1. orthorhombic MgNiSiO4 [Imma]: r²SCAN+U, at 300 K with vibrations volume at 300 K with vibrations by r2SCAN+U 9.44 Å³ per atom
2. CoAs2O4 [P42/mbc]: r²SCAN+U, at 300 K with vibrations volume at 300 K with vibrations by r2SCAN+U 14.37 Å³ per atom